First-principles data

crystal & space group & system & functional & calculated smallest direct gap [eV] & experiment \\
\hline
cubic perovskite CsHgF3 & Pm-3m & at 10 GPa & HSE06@PBE & 5.702 & - \\
CaF2 & Fm-3m & at 4 GPa & DFT (PBEsol) & 7.759 & CaF2 (fluorite, Fm-3m) at ambient pressure: smallest direct gap = 11.7 eV (single crystal, Γ15-Γ1 interband transition, above exciton peak, reflection spectra) \\
AlInN$_{2}$ & #166 & -1% (0001) biaxial strain & DFT (PBE) & 2.018 & Al0.5In0.5N (alloy, wurtzite, P63mc): optical gap = 2.56 eV (film, sputtered on sapphire, degenerate n-type 10^20-10^21 cm-3, Burstein-Moss shifted) \\
rorisite (CaClF) & - & +3% (001) biaxial strain & HSE06@PBE & 7.365 & - \\